| crystal | space group | case | method | remark | result |
|---|---|---|---|---|---|
| L21 NbCo$_{2}$Al | - | -1.5% axial strain in the [001] direction | PBEsol+DMFT | - | highest long-lived on-site d-electron moment in the paramagnetic (PM) phase 0.538 μB; maximum short-time (τ = 0) d-shell moment 1.705 μB; ratio of the quasiparticle effective mass to the band mass 1.974 |
| HfRhGa | Pnma | - | PBEsol+DMFT | - | highest long-lived on-site d-electron moment in the paramagnetic (PM) phase 0.044 μB; maximum short-time (τ = 0) d-shell moment 1.223 μB; ratio of the quasiparticle effective mass to the band mass 1.029 |
| ordered CuSn$_{0.5}$Ge$_{0.5}$O$_{3}$ | Pmm2 | (001) biaxial strain, ε = -1% | PBEsol+DMFT | - | highest long-lived on-site d-electron moment in the paramagnetic (PM) phase 0.932 μB; maximum short-time (τ = 0) d-shell moment 0.976 μB |
| Ca2FeMoO6 | P4/mmm | - | PBEsol+DMFT | - | highest long-lived on-site d-electron moment in the paramagnetic (PM) phase 4.384 μB; maximum short-time (τ = 0) d-shell moment 4.457 μB |
| HfNbS$_{3}$Te | P3m1 | - | PBEsol+DMFT | - | highest long-lived on-site d-electron moment in the paramagnetic (PM) phase 0.257 μB; maximum short-time (τ = 0) d-shell moment 1.692 μB; ratio of the quasiparticle effective mass to the band mass 1.163 |
| FeSi2 | Fm-3m | +3% shear strain between [110] and [001] | PBEsol+DMFT | - | highest long-lived on-site d-electron moment in the paramagnetic (PM) phase 0.290 μB; maximum short-time (τ = 0) d-shell moment 1.600 μB; ratio of the quasiparticle effective mass to the band mass 1.331 |
| CrPt$_{2}$Cd | P4/mmm | - | PBEsol+DMFT | - | highest long-lived on-site d-electron moment in the paramagnetic (PM) phase 3.461 μB; maximum short-time (τ = 0) d-shell moment 3.711 μB |
| Pd$_{4}$LiAg$_{2}$ | Immm | - | PBEsol+DMFT | - | highest long-lived on-site d-electron moment in the paramagnetic (PM) phase 0.043 μB; maximum short-time (τ = 0) d-shell moment 0.601 μB; ratio of the quasiparticle effective mass to the band mass 1.060 |
| D0a TaNi$_{3}$ | - | +1% axial strain in the [100] direction | PBEsol+DMFT | - | highest long-lived on-site d-electron moment in the paramagnetic (PM) phase 0.069 μB; maximum short-time (τ = 0) d-shell moment 1.036 μB; ratio of the quasiparticle effective mass to the band mass 1.268 |
| CoCu | P-3m1 | at 10 GPa | PBEsol+DMFT | - | highest long-lived on-site d-electron moment in the paramagnetic (PM) phase 0.704 μB; maximum short-time (τ = 0) d-shell moment 1.583 μB; ratio of the quasiparticle effective mass to the band mass 2.019 |
| CrCu$_{5}$ | Cmmm | - | PBEsol+DMFT | - | highest long-lived on-site d-electron moment in the paramagnetic (PM) phase 4.015 μB; maximum short-time (τ = 0) d-shell moment 4.144 μB |
| LuNb$_{2}$Al$_{4}$ | I4/mmm | - | PBEsol+DMFT | - | highest long-lived on-site d-electron moment in the paramagnetic (PM) phase 0.050 μB; maximum short-time (τ = 0) d-shell moment 1.752 μB; ratio of the quasiparticle effective mass to the band mass 1.071 |
| TiFe$_{3}$ | Pm-3m | - | PBEsol+DMFT | - | highest long-lived on-site d-electron moment in the paramagnetic (PM) phase 0.890 μB; maximum short-time (τ = 0) d-shell moment 1.955 μB; ratio of the quasiparticle effective mass to the band mass 2.211 |
| MnAl$_{4}$ | I4/m | - | PBEsol+DMFT | - | highest long-lived on-site d-electron moment in the paramagnetic (PM) phase 1.442 μB; maximum short-time (τ = 0) d-shell moment 2.315 μB; ratio of the quasiparticle effective mass to the band mass 2.977 |
| Zr$_{6}$RuSi$_{2}$ | P-62m | - | PBEsol+DMFT | - | highest long-lived on-site d-electron moment in the paramagnetic (PM) phase 0.058 μB; maximum short-time (τ = 0) d-shell moment 1.498 μB; ratio of the quasiparticle effective mass to the band mass 1.012 |
| YMn2O6 | P-31m | - | PBEsol+DMFT | - | highest long-lived on-site d-electron moment in the paramagnetic (PM) phase 2.380 μB; maximum short-time (τ = 0) d-shell moment 2.763 μB |
| ZrNi4Sb | F-43m | +1.2% biaxial strain in the (001) plane | PBEsol+DMFT | - | highest long-lived on-site d-electron moment in the paramagnetic (PM) phase 0.138 μB; maximum short-time (τ = 0) d-shell moment 1.008 μB; ratio of the quasiparticle effective mass to the band mass 1.576 |
| cobalt disilicide | P6/mmm | - | PBEsol+DMFT | - | highest long-lived on-site d-electron moment in the paramagnetic (PM) phase 0.288 μB; maximum short-time (τ = 0) d-shell moment 1.437 μB; ratio of the quasiparticle effective mass to the band mass 1.382 |
| rutile nickel(II) fluoride | - | - | PBEsol+DMFT | not the ground state | highest long-lived on-site d-electron moment in the paramagnetic (PM) phase 1.933 μB; maximum short-time (τ = 0) d-shell moment 1.949 μB |
| Sr2CoGa2O6 | C2/m | - | PBEsol+DMFT | - | highest long-lived on-site d-electron moment in the paramagnetic (PM) phase 2.868 μB; maximum short-time (τ = 0) d-shell moment 2.894 μB |
| LaCuO3 | R-3c | -1% uniaxial strain along [0001] | PBEsol+DMFT | - | highest long-lived on-site d-electron moment in the paramagnetic (PM) phase 0.109 μB; maximum short-time (τ = 0) d-shell moment 0.941 μB; ratio of the quasiparticle effective mass to the band mass 1.318 |
| KTiSe$_{2}$ | C2/c | - | PBEsol+DMFT | - | highest long-lived on-site d-electron moment in the paramagnetic (PM) phase 0.724 μB; maximum short-time (τ = 0) d-shell moment 1.580 μB |